amorphous SiO₂ bearing 4.1 silicon-bound CH₃ groups per square nanometer, C atom (in a molecule with no bond to the surface; bonded to 2 H, C and Ga; one of 3 alike) of intact adsorbed GaEt3, 0.69 nm⁻² coverage; PBEsol ΔSCF on r2SCAN+rVV10 geometries (remark: not checked against measurements; one small patch, and a learned potential made the glass); core-level C 1s binding-energy shift (relative to C bonded to 2 H, C and Ga in gaseous GaEt3) -1.40 eV
surface-hydroxylated m-HfO₂(-111) (2.3 OH_t and 2.3 OH_br per nm²), C atom (in C6H17HfN2; bonded to 2 H, N and C; one of 2 alike) of the adsorbed product of the step O-Hf(NEtMe)3* → O-HfH(NEtMe)2* + MeN=CHMe (earlier: Hf(NEtMe)4 binds at O-H and loses NEtMe as HNEtMe), 0.76 nm⁻² coverage; r2SCAN ΔSCF on r2SCAN+rVV10 geometries (remark: not checked against measurements; the product may have lower forms); core-level C 1s binding-energy shift (relative to C bonded to 2 H, N and C in gaseous Hf(NEtMe)4) -0.18 eV; initial-state part of the C 1s shift (relative to C bonded to 2 H, N and C in gaseous Hf(NEtMe)4) 0.52 eV; final-state (screening) part of the C 1s shift (relative to C bonded to 2 H, N and C in gaseous Hf(NEtMe)4) -0.70 eV
H/Si(100)-(2×1) (1 ML, one H per dimer atom), C atom (in C4H9O; bonded to 3 H and C) of reacted butanal (turned into C4H9O (with H from the slab, on Si)), 0.85 nm⁻² coverage; HSE06 ΔSCF on r2SCAN+rVV10 geometries (remark: not checked against measurements; other products may be lower); core-level C 1s binding-energy shift (relative to C bonded to 3 H and C in gaseous butanal) -1.34 eV
Mo(110), with half a layer of O in threefold hollows (2×1), C atom (in C6H8Ru; bonded to 2 H and 2 C; one of 2 alike) of reacted (benzene)(1,3-cyclohexadiene)ruthenium (split into C6H8Ru (on Mo and O) and C6H6 (with no bond to the surface)), coverage 0.89 per nm²; RPBE ΔSCF on r2SCAN+rVV10 geometries (remark: not checked against measurements; other products may be lower); core-level C 1s binding-energy shift (relative to C bonded to 2 H and 2 C in gaseous Ru(C6H6)(chd), after adding the adsorbate-free surface's work function) 0.00 eV